Simulation summary

| Compound | Case | Functional | Spin moment inside the atomic spheres of the nitrogen at 54.76 fs [μB] | Spin moment inside the atomic spheres of the nitrogen at 70.9 fs [μB] | Spin moment inside the atomic spheres of the nitrogen at 85.61 fs [μB] | Spin moment inside the atomic spheres of the nitrogen at 102.33 fs [μB] |
|---|---|---|---|---|---|---|
| initially bare cubic TaN(100), then modified (N replaced by O: 5.2 per nm²) | recoil ejection of N from the surface, kick along the outward normal to the N atom, which has 4 N-Ta bonds to the surface and lies 2.38 Å below the highest atom, 0.77 nm² cell at 0 K, one trajectory after a recoil of 11.41 eV | r2SCAN molecular dynamics | 1.78 | 1.85 | 1.90 | 1.92 |